DFT results

[HSE06] corundum (aluminium oxide), O self-interstitial adjacent to the O self-interstitial, +1 charge state, S = 1/2, symmetry close to C1: net spin on all the Al atoms = 0.00 electrons, net spin on all the O atoms = 1.00 electrons
[DD-PBE0 on HSE06 geometries] aluminum nitride, N vacancy, +2 charge state, S = 1/2, near-C3v symmetry: net spin on all the Al atoms = 0.72 electrons, net spin on all the N atoms = 0.28 electrons